DFT results

Compound, Space group, Case, Functional, Remark, Result
Y2Zn17 intermetallic, R-3m, +2.4% uniaxial strain along [0001], PBEsol, -, DOS near E_F (about ±0.4 eV) 0.237 states/eV per atom; strain energy 4.213 meV/atom; uniaxial stress σ (positive in tension) 3.764 GPa
hafnium cobalt silicide (Hf3Co2Si3), Cmcm, -, PBE, -, DOS near E_F (about ±0.4 eV) 0.712 states/eV per atom
alpha-silver difluoride, -, -, r2SCAN+rVV10, -, DOS near E_F (about ±0.4 eV) 0.499 states/eV per atom
Fe7Pt8Ni intermetallic, Cmmm, at 16 GPa, PBEsol, -, DOS near E_F (about ±0.4 eV) 0.899 states/eV per atom; degree of spin polarisation around E_F -21.56 %; largest local magnetic moment (spin contribution) 2.788 Bohr magnetons
cobalt nickel silicide (Co3NiSi8), C2/m, +1% biaxial strain in the (001) plane, PBEsol, -, DOS near E_F (about ±0.4 eV) 0.269 states/eV per atom; strain energy 2.046 meV/atom; avg. in-plane stress (+ = tension) 2.700 GPa
vanadium nickel silicide (VNi3Si8), Cmmm, -, r2SCAN, -, DOS near E_F (about ±0.4 eV) 0.367 states/eV per atom
nickel, Fm-3m, spins alternating (111) planes, LDA, "doubtful: the average over energy may be far from the value at the Fermi level itself, and can even change the other way", DOS near E_F (about ±0.4 eV) 2.101 states/eV per atom
In4Ga2As3Sb3, Amm2, at 1.5 GPa, PBE+D4, -, DOS near E_F (about ±0.4 eV) 0.314 states/eV per atom
MoTeO6, Pmn21, -, PBE, doubtful, DOS near E_F (about ±0.4 eV) 0.187 states/eV per atom
tungsten tin selenide (WSnSe4), Pmn21, -, rev-vdW-DF2, -, DOS near E_F (about ±0.4 eV) 0.413 states/eV per atom
rhodium selenide (Rh3Se8), R-3, -, PBEsol, -, DOS near E_F (about ±0.4 eV) 0.286 states/eV per atom
niobium tungsten molybdenum selenide (Nb2WMoSe8), Pmm2, -, r2SCAN+D3(BJ), -, DOS near E_F (about ±0.4 eV) 0.439 states/eV per atom